near-interface O vacancy in HfO2/GaN(0001), 3.7 Å into amorphous HfO2 from interface 1 (Ga face, (0001), of GaN), site bonded to 3 Hf; HISS (remark: one site in one model; includes a wider rearrangement of the stack; not converged with the cell's size; a lower structure may be missing; the same calculation in HSE06 missed its lab check); spacing of the (q/q−1) and (q+1/q) charge transition levels, U_eff = ε(q/q−1) − ε(q+1/q), at q = +1: 0.60 eV
α-cristobalite SiO2(101) with 4.9 single silanols per nm², C atom (in C8H19HfN2O2; bonded to 3 H and C; C-C 1.53 Å; one of 2 alike) of the adsorbed product of the step O-Hf(NEtMe)3* + AcOH → O-Hf(NEtMe)2(OAc)* + HNEtMe (earlier: Hf(NEtMe)4 binds at O-H and loses NEtMe as HNEtMe), coverage 0.61 per nm²; PBEsol ΔSCF on r2SCAN+rVV10 geometries (remark: not checked against measurements; the product may have lower forms); ΔBE(C 1s) vs. C bonded to 3 H and C in AcOH(g): -1.88 eV
a-Si3N4 (NH2 areal density = 4.3 nm⁻², NH areal density = 4.3 nm⁻²), etch step (*N)2SiF2 + HCl(g) → (*N)SiClF2 + *NH (HCl breaking the Si-N back bond; once the site has reacted with 1 HF), central Si with r(Si–F) = 1.59, 1.60 Å and r(Si–N) = 1.71, 1.73 Å before reaction, scissile bond 1.71 Å, A_cell = 1.16 nm²; r2SCAN+rVV10 (remark: not checked against measurements; one patch of a glass that a learned potential made; one site of one small amorphous model; the surface is metastable, as it has a lower form); reaction energy at the most favourable site found (product relative to separated reactants): -0.95 eV
β-gallium sesquioxide in C2/m, calcium-vacancy pair (Ca_Ga–Va_O), O site: 3-fold Ga coordination, mean distance 1.91 Å, Ga site: 6-fold O coordination, mean distance 2.00 Å, net moment 1 μB (q = +2) and 0 μB (q = +1), metastable geometry for q = +2; DFT-r2SCAN (remark: one charge would lose its carrier to a band; such energies were too low in their lab check); vertical PL energy, conduction band electron captured by the defect at q = +2: 2.93 eV
bixbyite diindium trioxide in Ia-3, hafnium-oxygen pair (Hf_In–O_i), charge 0, spin 1/2, on the In site with 6 O at a mean 2.19 Å, about C1 symmetry, nucleus: In with 6 O at 2.12 to 2.27 Å, 2.58 Å from the atom with the most spin; DFT-HSE06 (remark: this charge is never the stable one; the isotropic part lacks core polarization); isotropic hyperfine coupling constant a_iso for ¹¹⁵In: -83.5 MHz; anisotropic ¹¹⁵In hyperfine interaction constant b (A∥ = a + 2b): 2.76 MHz
the product complex of the gas-phase protolysis Rh(CH2CHCHCH2)Cp + CH3CH2OH → Rh(CH2CHCHCH2)(CH3CH2O) + CpH, singlet; ωB97X-D3(BJ); hydrogen–carbon distance for the bond that the reaction forms: 1.11 Å; Mayer bond order (MBO) of the H–C bond created during the reaction: 0.91
non-crystalline Ga-Zn oxide of metal composition Ga:Zn = 1:2, O atom (bonded to 1 Ga and 2 Zn; 2.84 Å from the defect) at an O vacancy (charge +2; the missing O was bonded to 4 Zn; nearest metals Zn at 2.2 Å, Zn at 2.6 Å, Zn at 2.8 Å, Ga at 3.1 Å and Zn at 3.3 Å); HSE06 on r2SCAN geometries (remark: such values missed their lab check; a learned potential made the glass; includes a lasting rearrangement of the glass); electric quadrupole coupling constant C_Q of the O-17 nucleus: 5.39 MHz
amorphous In-Ga-Zn-O (In:Ga:Zn = 1:2:1), O atom (bonded to 1 In, 1 Ga and 1 Zn; 3.28 Å from the defect) at interstitial H (charge -1; as H on metal; nearest metals Ga at 1.6 Å, Zn at 2.1 Å, In at 2.8 Å, Zn at 3.0 Å and Zn at 3.2 Å); DFT-r2SCAN (remark: not checked against measurements; a learned potential made the glass; usually not the lowest form at this charge; without the cell's charged background, about 0.2 eV higher per unit of positive charge; with the core hole its sign may differ); O 1s binding energy shift in the initial-state approximation, relative to the O mean in the pristine film: -0.41 eV; initial-state O 1s core-level binding energy shift relative to the same atom in the defect-free structure: -0.07 eV
F on O's site in amorphous In-Zn oxide (In:Zn = 2:1); HISS (remark: a learned potential made the glass; not checked against measurements; a lower hop is often missed; one hop doesn't show how mobile it is; the sites that gave a value needn't be typical); σ_site of the lowest single-jump barrier for F migration, charge +1: 0.37 eV
the aqueous oxidation of the Si-H bond of Si(SiH3)F2-H (a cluster model of silicon) by H2SO5, 3 further explicit waters, etchant at 1 mol/L, its parts already together, multistep oxidation; LC-ωPBE-D3(BJ)/SMD//B3LYP-D4 (remark: this method missed its lab check; the change with temperature is unreliable); lg(k/s⁻¹) per bond from Eyring theory at 80 °C and c(preassociated etchant) = 1 mol/L: -5.1; lg(k/s⁻¹) per bond from Eyring theory at 130 °C and c(preassociated etchant) = 1 mol/L: -4.0
pristine α-MoO3(010), ligand transfer O* + WOF4 → O-WOF3* + F*, which hands F to a top Mo atom (originally bonded to 6 O), surface area of 1.29 nm² per cell; HSE06-D3(BJ)//r2SCAN+rVV10 (remark: not checked against measurements; a higher saddle may lie on the way; a lower path may exist; the slab may be too thin); intrinsic activation energy (relative to the adsorbed reactant): 1.25 eV; transition-state energy relative to the separated reactants: 0.62 eV; reverse reaction barrier: 0.18 eV; overall barrier (largest rise from any state to a later one): 1.25 eV
4H-SiC(000-1), with one H on each top C atom, after adsorbing 1.0 HCl per nm², reaction HCl(g) → HCl(surface, split or whole), 0.98 nm² cell; rev-vdW-DF2//r2SCAN+rVV10 (remark: r2SCAN+rVV10 missed its lab check on metals; a rebuilt layer, which a real surface needn't reach; on the hexagonally stacked one of this polytype's two terraces); mean energy of reaction for building up this coverage from zero: -0.46 eV
thermal ALD of Ir on Ir(111) from Ir(CH2CHCH2)(CO)3, then O3, then H2, doses: 10 Pa for 2 s then 100 Pa for 10 s then 100 Pa for 10 s, with 5 s purges; a mean-field microkinetic model on r2SCAN+rVV10//rev-vdW-DF2 (worse than guessing on published processes) (remark: this model missed its lab check; the model has no sink for the precursor's carbon, so any that stays limits growth; the window has gaps); lower bound of the atomic layer deposition temperature window, scanned over 50–400 °C: 75 °C
Hf(NMe2)4 adsorbed on AlN(0001), with three F for every four top Al atoms, 1.00 intact molecules per nm²; RPBE-D3//r2SCAN+rVV10 (remark: not checked against measurements; partly dissociated, with a bond stretched by over 18%; the slab has an unscreened polarization field; a bond of the surface opens); electronic adsorption energy ΔE_ads, exothermic negative: -4.35 eV
SiH3CH3(ads) → SiH2CH3(ads) + H(ads) on Si-terminated TaSi2(10-12), CH3-precovered at 7.9 nm⁻², in-plane cell area 1.53 nm²; harmonic transition-state theory on r2SCAN+rVV10//rev-vdW-DF2 (remark: the same calculation in rev-vdW-DF2 missed its lab check on clean surfaces' barriers; the surface itself rearranges; the layer rearranges into a higher form than its reference, and a lower one may exist; an adsorbed state may be short-lived; the layer has a lower arrangement that the search missed; counts from the reactant's rearranged layer; the top may be too high, as its layer is in a higher form than the reactant's; only an estimate, as no saddle converged); log₁₀(k_−1/s⁻¹), reverse step, per site with θ = 1 for each reacting adsorbate, T = 300 °C: 6.1
gaseous WOCl4(AsH3), name: (arsine)tetrachlorooxotungsten; G0W0@ωB97X-D3(BJ)//ωB97X-D3(BJ) (remark: not checked against measurements); BE of occupied level 1 (levels counted from the highest, degeneracies grouped): 10.6 eV; BE of occupied level 2 (levels counted from the highest, degeneracies grouped): 10.9 eV; BE of occupied level 3 (levels counted from the highest, degeneracies grouped): 11.6 eV; BE of occupied level 4 (levels counted from the highest, degeneracies grouped): 11.7 eV; BE of occupied level 5 (levels counted from the highest, degeneracies grouped): 13.0 eV; BE of occupied level 6 (levels counted from the highest, degeneracies grouped): 13.1 eV